Formula; Symmetry; Method; S-wave velocity of the polycrystalline material [km s⁻¹]; Debye temperature (elastic) [K]
AsCdGe2MgP3; P1, triclinic; SevenNet-l3i5+D3(BJ) (machine-learned potential); 2.356; 278.5